Compound & Space group & Theory & Remark & Formation energy [eV/atom] & experiment \\
\hline
cubic NbIrSi & F-43m, cubic & DFT (PBEsol) & - & -0.7 & - \\
monoclinic ordered In2S0.5Se2.5 & C2/m, monoclinic & DFT (PBEsol) & - & -0.4 & - \\
MoSi2-type Ti2Pd & I4/mmm & DFT (PBEsol) & - & -0.5 & - \\
tetragonal SrAu2Sn2 & I4/mmm, tetragonal & HSE06 hybrid DFT & doubtful: it includes the strain energy of another functional's geometry & -0.5 & - \\
tetragonal Sr3Sc2Cu2O5Te2 & I4/mmm, tetragonal & MACE-MPA-0+D3(BJ) (machine-learned potential) & - & -2.4 & - \\
GaAt3 & C2/m & BEEF-vdW & - & -0.5 & - \\
tetragonal Mg2CuInS4 & I-42m, tetragonal & r2SCAN-L & - & -1.1 & - \\
Cd2Hg3Se5 & R3m & r2SCAN meta-GGA & - & -0.5 & - \\
orthorhombic La2AlPb & Amm2, orthorhombic & HSE06 hybrid DFT & - & -0.7 & - \\
In2Ga2Se3S & Pm & DFT (PBEsol) & - & -0.4 & - \\
monoclinic ordered In0.5Ga0.5S & C2/c, monoclinic & WC & doubtful: it includes the strain energy of another functional's geometry & -0.5 & - \\
Ta8AlGaGe2 & P422 & DFT (PBEsol) & - & -0.3 & - \\
orthorhombic HfNbN & Cmmm, orthorhombic & HSE06 hybrid DFT & - & -1.1 & - \\
monoclinic Ga2InAsS3 & Cm, monoclinic & r2SCAN meta-GGA & - & -0.7 & - \\
orthorhombic Cu2SiSe3 & Imm2, orthorhombic & PET-OMAD-S (machine-learned potential) & - & -0.3 & - \\
orthorhombic ordered LaRuSi0.5Ge0.5 & Imma, orthorhombic & vdW-DF3-opt2 & - & -0.7 & - \\
tetragonal Hg5Cu & P4/mmm, tetragonal & DFT (PBEsol) & - & 0.1 & - \\
orthorhombic BaZnO2 (barium zincate) & Cmcm, orthorhombic & r2SCAN+D4 & doubtful: it includes the strain energy of another functional's geometry & -2.3 & - \\
BiSbTe2Cl2 & Pm & r2SCAN+D3(BJ) & - & -0.6 & - \\
trigonal RhCuAl & P-3m1, trigonal & r2SCAN+SOC & - & -0.6 & - \\
cubic CaO (calcium oxide) & Pm-3m, cubic & RPA@r2SCAN & - & -2.7 & CaO (rock-salt, Fm-3m): formation enthalpy = -151.9 kcal/mol (298 K) \\
rhombohedral BaBiAsB2O7 & R3, rhombohedral & MACE-MPA-0+D3(BJ) (machine-learned potential) & - & -2.2 & - \\
monoclinic WGeSi & C2/c, monoclinic & HSE06 hybrid DFT & doubtful: it includes the strain energy of another functional's geometry & 0.0 & - \\
monoclinic NbVS5 & P2_1/m, monoclinic & optB88-vdW & doubtful: it includes the strain energy of another functional's geometry & -0.8 & - \\
rhombohedral MgSc2O & R3m, rhombohedral & HSE06 hybrid DFT & doubtful: it includes the strain energy of another functional's geometry & -1.5 & - \\
CsLiZnSe2 & I-4m2 & HSE06 hybrid DFT & doubtful: it includes the strain energy of another functional's geometry & -1.2 & - \\
tetragonal Cu2YGaS4 & I-4, tetragonal & DFT (PBEsol) & - & -0.9 & - \\
Cr3N2 & R-3m & r2SCAN meta-GGA & doubtful & -0.4 & - \\
trigonal B6P2AsSb3 & P3m1, trigonal & SevenNet-l3i5 (machine-learned potential) & - & 0.2 & - \\
tetragonal YCuS2 & P-42_1m, tetragonal & optB88-vdW & - & -1.6 & - \\
trigonal TiTaAlC & P-3m1, trigonal & r2SCAN meta-GGA & - & -0.7 & - \\
monoclinic Zn3SSeTe & Cm, monoclinic & HSE06 hybrid DFT & - & -0.8 & - \\